DFT results

- magnesium monoxide, interstitial hydrogen diffusion, charge state -1: HSE06 (remark: this method missed its lab check) migration energy for three-dimensional diffusion 0.87 eV
- Ag2HgSnTe3S [Cm, monoclinic], iron replacing tin: r2SCAN+rVV10 with HSE06 band edges (remark: further charges may be stable) number of unpaired electrons (q = 0) 4, number of unpaired electrons (q = -1) 5
- Pt3Ge2 (platinum germanide) [Pnma, orthorhombic], (1 0 0) slab, Pt termination above Ge: r2SCAN electron work function 5.00 eV
- Be2PN3 [Cmc2_1, orthorhombic]: r2SCAN V/N 7.8 Å³ per atom
- CaYCuTeSe2 [Cmcm, orthorhombic], zirconium replacing yttrium, Δμ at the growth limit of lowest defect ΔH_f: r2SCAN+rVV10 with HSE06 band edges (remark: further charges may be stable) formation energy (charge +1, Fermi level at VBM) 0.11 eV, formation energy (charge 0, Fermi level at VBM) 1.07 eV, formation energy (charge -1, Fermi level at VBM) 2.77 eV
- scandium sesquitelluride [Fddd, orthorhombic], (1 0 3) slab, Sc2Te3 termination above Sc2Te3, from the bulk band edges: r2SCAN+rVV10 electron affinity χ 4.65 eV
- Ga3AlP4 [P-43m], Al vacancy: r2SCAN with HSE06 band edges (+1/+3) transition level above the valence band 0.54 eV, (+1/+3) transition level below the conduction band 1.76 eV, (-1/+1) transition level above the valence band 1.02 eV, (-1/+1) transition level below the conduction band 1.28 eV, (-3/-2) triple acceptor level above the valence band 1.41 eV, (-3/-2) triple acceptor level below the conduction band 0.89 eV
- TbPdAl [P-62m], (0001) surface, ending in Tb3Pd over Pd2Al3 and, on the other side, ending in Pd2Al3 over Tb3Pd: r2SCAN mean surface energy γ 1.60 J/m2, directionally averaged mean tensile surface stress f 0.6 N/m
- AgMg2GaS4 (silver magnesium gallium sulfide) [I-42m, tetragonal], gallium-site vacancy: r2SCAN with HSE06 band edges (remark: further charges may be stable) zero-phonon energy for electron capture at a centre of charge 0 1.70 eV, structural relaxation energy after a defect of charge 0 captures an electron 0.26 eV, mean phonon energy ħω for electron capture at q = 0 37 meV, lower bound on the Huang–Rhys factor S for electron capture in charge state 0 7.0, classical barrier height E_b for radiationless electron capture at defect charge 0 2.04 eV, free-to-bound emission peak (radiative electron capture, initial q = 0) 1.45 eV
- Ag2F5 [P-1], (10-2) surface, ending in F over F and F, from the bulk band edges: r2SCAN electron affinity χ 7.94 eV
- Bi6HfO8(PO4)2 [C2, monoclinic], oxygen self-interstitial: r2SCAN with HSE06 band edges number of unpaired electrons (q = +2) 0.00, number of unpaired electrons (q = +1) 1, number of unpaired electrons (q = 0) 0.00, number of unpaired electrons (q = -1) 1, number of unpaired electrons (q = -2) 0.00
- HfZrO4 [Pc], F on O's site next to Si on Hf's site, an ordered alloy: HSE06 (remark: some electrons of F_O–Si_Hf(-3) may be the host's own; some electrons of F_O–Si_Hf(-5) may be the host's own; F_O–Si_Hf(-5) may not be converged) (-5/-3) transition level above the valence band 5.50 eV, (-5/-3) transition level below the conduction band 0.08 eV
- GaAl3N4 [Pmn21], (010) surface, ending in GaAlN2 over Al2N2, from the bulk band edges: HSE06 electron affinity χ 1.72 eV
- γ-Ba4Ta2O9 [P6_3/m, hexagonal], chlorine replacing oxygen, atomic position 12i: 0.11, 0.36, 0.61: r2SCAN with HSE06 band edges (remark: further charges may be stable) (0/+1) donor level above the valence band 4.31 eV, (0/+1) donor level below the conduction band 1.28 eV, (-1/0) acceptor level above the valence band 4.82 eV, (-1/0) acceptor level below the conduction band 0.77 eV
- D0a MoNi3, (0 0 1) slab, 2 Ni termination above MoNi: r2SCAN γ_surf 2.39 J/m2
- BaPdSb (barium palladium antimonide) [P-6m2, hexagonal], (10-10) slab, half a plane of Ba termination above Pd and, on the other side, half a plane of Ba termination above Sb: r2SCAN+rVV10 mean surface energy γ 1.09 J/m2, directionally averaged mean tensile surface stress f -0.3 N/m
- Mg2VN3 [Cmc21], interstitial N: r2SCAN with HSE06 band edges (0/+1) donor level above the valence band 0.80 eV, (0/+1) donor level below the conduction band 2.25 eV, (-1/0) acceptor level above the valence band 2.43 eV, (-1/0) acceptor level below the conduction band 0.62 eV
- V2Se (vanadium selenide) [P4/nmm, tetragonal]: r2SCAN+rVV10 magnetization M 0.00 μB per atom
- 3C-carborundum, rhenium replacing silicon: r2SCAN with HSE06 band edges PL band width W(300 K) for electron capture by the +2 state 0.42 eV
- SrWON2 [P1], Mn on W's site, site 1a at 0.1 0.16 0.61: r2SCAN with HSE06 band edges (remark: further charges may be stable) zero-phonon energy for electron capture at a centre of charge -1 0.78 eV, structural relaxation energy after a defect of charge -1 captures an electron 0.76 eV, mean phonon energy ħω for electron capture at q = -1 41 meV, lower bound on the Huang–Rhys factor S for electron capture in charge state -1 18.5, classical barrier height E_b for radiationless electron capture at defect charge -1 0.00 eV
- VTe2 [P-6m2]: r2SCAN+rVV10 shortest interatomic distance between layers 4.00 Å
- Ti3Al0.75Ge0.25C2 [P63/mmc], random alloy: r2SCAN heat of formation -0.90 eV/atom
- AsSe2 [C2/m, monoclinic], (3 1 -2) slab, Se termination above Se and Se: r2SCAN+rVV10 outward relaxation of surface Se atoms relative to the slab center 0.03 Å
- Au(SeO3)Cl [P-1], S on O's site, site 2i at 0.09 0.0 0.68, in equilibrium with the phases into which the crystal would decompose: r2SCAN+rVV10 with HSE06 band edges ΔH_f (E_F = E_VBM + E_g/2) 4.59 eV